Simulation summary

1. MgLa2Y (space group #99), neutral antisite lanthanum on the magnesium sublattice, 32-atom cell, from the pure elements: PBEsol formation energy 0.67 eV